At the PBE level, Te3SeO12 (P-1) shows a mean distance from Se to its 6 nearest neighbours of 1.857 Å. According to PBE, SnGeTeSe (P1) has a mean distance from Se to its 6 nearest neighbours of 3.080 Å.